Computed values

| crystal | symmetry | case | functional | closest separation of the La atom pair [Å] |
|---|---|---|---|---|
| triclinic In2Pd4LaSr9 | P1, #1 | near pair | r2SCAN meta-GGA | 3.668 |
| Ca5LaAg4Ga2 | P4/mmm | middle pair | r2SCAN meta-GGA | 5.190 |